MoWTaSi₆ (110) in I4mm (film 6.8 angstroms in thickness) was studied in r2SCAN, where its density of states within about 0.2 eV of the Fermi energy equals 0.592 states/eV per atom.
An atomically thin sheet of SnHf₂Se₆ was studied in HSEsol, where its IP equals 6.46 eV.
Within LDA, an atomically thin sheet of MoWSe₂Te₂ in C2/m (2 monolayers) is found to have an IP of 4.41 eV.
Within OFR2, a neutral vacant Mg site (Va_Mg) (next to 12 Mg) in AlMg₇ in I4/mmm (40 atoms/cell) is found to have a density of states within about 0.4 eV of the Fermi energy of 0.449 states/eV per atom.
Fe substituting for Al in AlSb in F-43m (1 in 27) was studied in TM, where its net spin magnetization integrated over the cell equals 5.005 μ_B and its maximum local spin moment equals 3.412 μ_B.
Ti₂Zr₂HfN₅ in I4mm was studied in SevenNet-l3i5 (machine-learned potential), where its volume equals 11.2 Å³ per atom.
Within HSE06, a (010) slab of NiPt₃W (~14 Å thick, indexed on the ordered crystal's axes, outermost Pt replaced by Pd) is found to have a density of states within about 0.2 eV of the Fermi energy of 0.545 states/eV per atom.
Within PBEsol, ZnNaK₂F₆ in I4/m is found to have a lattice parameter a of 5.848 Å and a c-axis lattice parameter of 8.332 Å.